Simulation summary

r2SCAN ΔSCF on r2SCAN+rVV10 geometries predicts that a C atom (in C4H10InO3; bonded to 2 H, O and C) of the adsorbed product of the step O-InEt2* + O3 → O-InEt(OOOEt)* (earlier: InEt3 binds at O-H and loses Et as C2H6) on SiO<sub>2</sub>(101) (α-cristobalite, single SiOH: 4.9 nm⁻²) (coverage 0.61 per nm²) (remark: not checked against measurements; the product may have lower forms) has a core-level C 1s binding-energy shift (relative to C bonded to 3 H and C in gaseous InEt3) of 1.63 eV, an initial-state part of the C 1s shift (relative to C bonded to 3 H and C in gaseous InEt3) of 2.35 eV and a final-state (screening) part of the C 1s shift (relative to C bonded to 3 H and C in gaseous InEt3) of -0.72 eV.